| compound | space group | case | theory | result |
|---|---|---|---|---|
| Sr2CoRu3Si4 | P-4m2 | - | r²SCAN | magnetization M 0.0 μB per atom |
| BaRu4Sn6 | I-42m | (310)-oriented surface | RPBE | E_surf 0.9 J/m² |
| Sc5HfN5 | C2/m | element: N | r2SCAN, harmonic | single-axis r.m.s. atomic displacement √⟨u²⟩ of N at T = 298 K (r2SCAN meta-GGA) 0.062 angstrom |
| In5P3Te3 | Cm | - | r2SCAN+rVV10 | atomic volume 30 Å^3/atom |
| YFe2 | P63/mmc | - | r²SCAN | shear modulus G 23 GPa; E 63 GPa |
| SrMg8Ga4 | I4/mmm | interstitial H | r²SCAN | binding energy of a single interstitial H atom 0.32 eV; partial atomic volume of a single added H atom -1.0 Å3; M_tot(host cell + one H atom) − M_tot(host cell) 0.00 Bohr magnetons |
| ordered Hf0.5Zr0.5O2 | P21 | - | HSE06 | calculated direct gap E_g^dir 5.41 eV; calculated SOC-corrected band gap 5.34 eV |
| Ta3Ga2N | P4132 | - | r2SCAN+rVV10 | shear modulus G 117 GPa; E 301 GPa |
| Mg2C | Fm-3m | interstitial P | r2SCAN, against HSE06's band edges | donor transition level below the conduction band minimum 0.24 eV; ionisation energy of the defect's deepest level with respect to the closer band edge 0.30 eV |
| Ga2AlN3 | Imm2 | (100)-oriented surface | r2SCAN+rVV10 | E_surf 2.4 J/m² |
| CaLa12Ag3Ge4S28 | P3 | - | r2SCANh | D_calc 4.76 g/cm³; energy relative to the most stable decomposition products 46 meV per atom |
| Rb2AgBiF6 | Fm-3m | - | HSE06 | calculated direct gap E_g^dir 4.89 eV |